Compound; System; Functional; Remark; Result
amorphous oxide of In and Zn in the atomic ratio 1:5; "O atom (bonded to 4 Zn; 3.43 Å from the defect) at an O vacancy (charge 0; the missing O was bonded to 4 Zn; nearest metals Zn at 1.7 Å, Zn at 1.8 Å, Zn at 1.9 Å, Zn at 2.1 Å and Zn at 3.2 Å)"; HSE06 on r²SCAN geometries; "such values missed their lab check; a learned potential made the glass; it may ionize in a larger cell; the sign means little, as η is near 1"; electric quadrupole coupling constant C_Q of the O-17 nucleus -1.62 MHz
In-Ga-Zn oxide (amorphous, 1:4:1 metal atomic ratio); "O atom (bonded to 1 In, 2 Ga and 1 Zn; 2.43 Å from the defect) at interstitial H (charge -1; as H on metal; nearest metals Ga at 1.7 Å, Ga at 1.8 Å, Ga at 2.6 Å, Zn at 2.7 Å and In at 3.1 Å)"; HSE06 on r²SCAN geometries; "such values missed their lab check; a learned potential made the glass; usually not the lowest form at this charge"; electric quadrupole coupling constant C_Q of the O-17 nucleus -3.34 MHz
In-Ga-Zn oxide (amorphous, 1:3:6 metal atomic ratio); "O atom (bonded to 1 In and 3 Zn; 3.18 Å from the defect) at interstitial H (charge -1; as a hydroxyl; nearest metals Zn at 2.3 Å, Zn at 2.3 Å, Zn at 2.6 Å, Zn at 2.7 Å and In at 2.8 Å)"; LAK on r²SCAN geometries; "such values missed their lab check; a learned potential made the glass; metals trap two of the electrons, and in HSE06 such forms are almost never as stable as charge +1"; electric quadrupole coupling constant C_Q of the O-17 nucleus 2.10 MHz
amorphous oxide of In and Ga in the atomic ratio 1:5; "O atom (bonded to 3 Ga; 3.02 Å from the defect) at interstitial H (charge -1; as H on metal; nearest metals Ga at 1.6 Å, In at 2.1 Å, Ga at 3.0 Å, Ga at 3.0 Å and Ga at 3.3 Å)"; HSE06 on r²SCAN geometries; "such values missed their lab check; a learned potential made the glass; usually not the lowest form at this charge"; electric quadrupole coupling constant C_Q of the O-17 nucleus 4.99 MHz
amorphous oxide of Ga and Zn in the atomic ratio 1:1; "O atom (bonded to 2 Ga and 1 Zn; 2.92 Å from the defect) at an O vacancy holding one H (charge +1; as H on metal; the missing O was bonded to 2 Ga and 1 Zn; nearest metals Ga at 1.8 Å, Zn at 2.0 Å, Ga at 2.8 Å, Ga at 3.5 Å and Ga at 3.6 Å)"; r2SCAN; "such values missed their lab check; a learned potential made the glass"; "electric quadrupole coupling constant C_Q of the O-17 nucleus 5.73 MHz; asymmetry η_Q of the quadrupole coupling tensor 0.34"
In-Ga-Zn oxide (amorphous, 5:1:3 metal atomic ratio); "O atom (bonded to 1 In, 1 Ga and 1 Zn; 2.99 Å from the defect) at interstitial H (charge -1; as a hydroxyl; nearest metals Zn at 2.6 Å, In at 2.6 Å, Ga at 2.6 Å, Zn at 2.6 Å and Ga at 2.7 Å)"; r2SCAN; "such values missed their lab check; a learned potential made the glass; it may ionize in a larger cell; metals trap two of the electrons, and in HSE06 such forms are almost never as stable as charge +1; includes a lasting rearrangement of the glass"; "electric quadrupole coupling constant C_Q of the O-17 nucleus 5.09 MHz; asymmetry η_Q of the quadrupole coupling tensor 0.67"
In-Ga-Zn oxide (amorphous, 1:1:2 metal atomic ratio); "O atom (bonded to 2 In and 2 Zn; 2.83 Å from the defect) at an O vacancy holding one H (charge -1; as H on metal; the missing O was bonded to 1 Ga and 2 Zn; nearest metals Zn at 1.6 Å, Ga at 1.7 Å, Zn at 2.1 Å, Zn at 3.2 Å and Ga at 3.3 Å)"; r2SCAN; "such values missed their lab check; a learned potential made the glass; it may ionize in a larger cell; metals trap two of the electrons, and in HSE06 such forms are almost never as stable as charge +1"; "electric quadrupole coupling constant C_Q of the O-17 nucleus -3.40 MHz; asymmetry η_Q of the quadrupole coupling tensor 0.76"
amorphous Ga-Zn oxide (Ga:Zn = 2:1); "O atom (bonded to 2 Ga and 1 Zn; 2.89 Å from the defect) at interstitial H (charge +1; as a hydroxyl; nearest metals Ga at 2.5 Å, Zn at 2.6 Å, Ga at 3.2 Å, Zn at 3.3 Å and Ga at 3.3 Å)"; LAK on r²SCAN geometries; "such values missed their lab check; a learned potential made the glass; includes a lasting rearrangement of the glass; the sign means little, as η is near 1"; electric quadrupole coupling constant C_Q of the O-17 nucleus 4.52 MHz